r2SCAN meta-GGA gives SrCu4Ga4 [I4/m, no. 87] an avg. Bader vol. (Sr) of 21.2 Å3, an avg. Bader vol. (Cu) of 17.7 Å3 and an avg. Bader vol. (Ga) of 16.6 Å3.
r2SCAN meta-GGA predicts that FeCo7 [P4/mmm] has an avg. Bader vol. (Fe) of 10.7 Å3 and an avg. Bader vol. (Co) of 11.0 Å3.
r2SCAN meta-GGA gives Y2MnCu3Ga4 [P-4m2] an avg. Bader vol. (Y) of 16.0 Å3, an avg. Bader vol. (Mn) of 15.1 Å3, an avg. Bader vol. (Cu) of 16.9 Å3 and an avg. Bader vol. (Ga) of 18.5 Å3.
r2SCAN meta-GGA gives La2Rh3AlSi4 [P-4m2, no. 115] an avg. Bader vol. (La) of 20.2 Å3, an avg. Bader vol. (Rh) of 20.9 Å3, an avg. Bader vol. (Al) of 8.2 Å3 and an avg. Bader vol. (Si) of 17.1 Å3.
r2SCAN meta-GGA predicts that KCuPdSe5 [P2_1/m, no. 11] has an avg. Bader vol. (K) of 22.4 Å3, an avg. Bader vol. (Cu) of 14.1 Å3, an avg. Bader vol. (Pd) of 21.0 Å3 and an avg. Bader vol. (Se) of 28.4 Å3.
r2SCAN+rVV10 predicts that Ca3Ce2UAs6 [C2/m, no. 12] has an avg. Bader vol. (Ca) of 14.4 Å3, an avg. Bader vol. (Ce) of 20.8 Å3, an avg. Bader vol. (U) of 21.1 Å3 and an avg. Bader vol. (As) of 34.8 Å3.
r2SCAN meta-GGA predicts that olivine-type CaMgGeO4 has an avg. Bader vol. (Ca) of 12.0 Å3, an avg. Bader vol. (Mg) of 4.8 Å3, an avg. Bader vol. (Ge) of 8.2 Å3 and an avg. Bader vol. (O) of 16.1 Å3.
r2SCAN meta-GGA predicts that ZnSnAsP [Cc] has an avg. Bader vol. (Zn) of 15.5 Å3, an avg. Bader vol. (Sn) of 23.3 Å3, an avg. Bader vol. (As) of 29.5 Å3 and an avg. Bader vol. (P) of 27.3 Å3.